Computed values

atomic Cu adsorbed on Al-terminated θ-CuAl2(001) precovered with 3.4 CH3CH(CH2)CH3 per nm², 1.46 nm² cell / rev-vdW-DF2 (remark: this method missed its lab check on clean surfaces; the surface itself rearranges) / formation energy (against Cu(s)): -0.22 eV / change in adsorption energy from the clean surface (positive if weaker): -0.62 eV
wurtzite AlN (space group P63mc), Mn_Al center, charge state 0, 4 unpaired spins, defect concentration 1e20 cm⁻³ / r²SCAN + T-matrix and Boltzmann transport (remark: this method missed its lab check; leaves out scattering by the defect's spin or reorientation) / mean phonon-defect scattering rate from the force-constant change alone (2 THz): 0.77 ns⁻¹ / mean phonon-defect scattering rate from the force-constant change alone (3 THz): 4.2 ns⁻¹ / mean phonon-defect scattering rate from the force-constant change alone (4 THz): 15 ns⁻¹ / mean phonon-defect scattering rate from the force-constant change alone (6 THz): 98 ns⁻¹ / mean phonon-defect scattering rate from the force-constant change alone (8 THz): 81 ns⁻¹ / mean phonon-defect scattering rate from the force-constant change alone (12 THz): 45 ns⁻¹
monoclinic P21/c HfO2 with 6.25% cation-site Sr doping and 3.12% of O sites vacant for charge compensation, +2% biaxial strain relative to the polar phase's (111) plane, lowest-energy orientation for this phase, one Hf30Sr2O62 SQS cell / r²SCAN+rVV10 / mean Bader charge of Sr: 1.59 e / mean Bader charge of Hf: 2.71 e / mean Bader charge of O: -1.36 e
bare (100) facet of MgO, reaction MgCl2(NH3)2* + 2 H* (on O) → Mg vacancy holding 2 H + MgCl2(NH3)2(g) at a top Mg atom (originally bonded to 5 O), A = 1.41 nm² per surface cell / RPBE//r²SCAN+rVV10 (remark: not checked against measurements; a state may be metastable) / desorption energy of the etch product: 0.80 eV